Simulation summary

At the PBEsol level, tetragonal SrB₂C₂ (space group P4/mbm) shows a bulk modulus of 134 GPa.
According to BEEF-vdW, calcium replacing lanthanum (Ca_La) in orthorhombic LaCuO₃ (space group Ama2) (substituted fraction x = 1/8) has a net spin moment of the cell of 0.999 μB and a largest spin moment on one atom of 0.291 μB.
At the HSE06 level, a neutral phosphorus monovacancy (V_P) (site 2 of 2) in triclinic GaAl₆P₃As₄ (space group P-1) (28-site supercell, all Δμ = 0 relative to the elemental phases) (remark: doubtful: it includes the strain energy of another functional's geometry) shows a formation energy of 0.5 eV.
At the HSE06 level, the (010) surface plane of monoclinic Cs₂SnHg₂Te₄ (space group C2/m) (film thickness 7.0 Å) shows an ionization potential of 4.0 eV.
According to HSE06, the (110) surface plane of tetragonal Pd₂AgGa (space group P4/mmm) (film thickness 8.2 Å) (remark: doubtful) has a work function of 4.6 eV.
According to PBEsol, a neutral platinum-on-cobalt antisite (Pt_Co) in tetragonal Fe₃Co₄Pt (space group I4/mmm) (supercell size: 32 atoms) has a density of states within about 0.4 eV of the Fermi level of 0.837 states/eV per atom, a spin polarisation near the Fermi level of -45.35 %, a net spin moment of the cell of 59.98 μB and a largest spin moment on one atom of 2.881 μB.
According to mBEEF, monoclinic Ba₈BO₁₅ (space group Cm) has a largest spin moment on one atom of 0.177 μB.
At the LDA level, a neutral H interstitial in Si4Sn3Ge (space group P-43m) (32-atom cell) shows a density of states within about 0.4 eV of the Fermi level of 0.148 states/eV per atom.
At the PET-OMAD-S (machine-learned potential) level, the (010) surface plane of orthorhombic AuAl (space group Pnma) (film thickness 3.5 Å) shows a surface energy of 1.2 J/m2.
At the PBEsol level, silicon replacing antimony (Si_Sb) (site 2 of 2) in tetragonal La₄Sb₃Bi (space group I4/mmm) (substituted fraction x = 1/12) shows a density of states within about 0.4 eV of the Fermi level of 0.379 states/eV per atom.
According to PBEsol, the (110) surface of antifluorite Rb2O (space group Fm-3m) (14.2 Å film) has an ionization potential of 2.2 eV.
According to HSE06, a neutral germanium monovacancy (V_Ge) (next to 2 Ge and 2 Sn) in orthorhombic Sn₄SiGe₃ (space group Pmm2) (supercell size: 32 atoms) has a density of states within about 0.4 eV of the Fermi level of 0.183 states/eV per atom.